DFT results

DFT (r2SCAN) run on rhombohedral UAu₂Sn (space group R3̄m), ε_[11̄00] = +2.25%, uniaxial finished: calculated E_gap = 0.00 eV
DFT-LDA run on FeZn6 (space group Fm-3m), +3% biaxial strain in the (111) plane finished: DOS within ~0.2 eV of E_F = 0.349 states/eV per atom, spin polarization P close to the Fermi level = 10.74 %, highest spin moment of any atom = 1.051 μB, E_MCA (positive: easy axis, negative: easy plane) = 0.000 meV per atom, magnetocrystalline anisotropy energy density (positive for an easy axis) = 0.003 MJ/m³, orbital part of the moment on the most strongly magnetic element = 0.034 μB
DD-r2SCANH run on monoclinic ruthenium tetraoxide (space group C2/c), under biaxial strain of -1% in the (001) plane finished: calculated minimum direct band gap = 4.705 eV
rev-vdW-DF2 run on MoSTe (space group P3m1) finished: mean atomic volume = 21.4 A^3/atom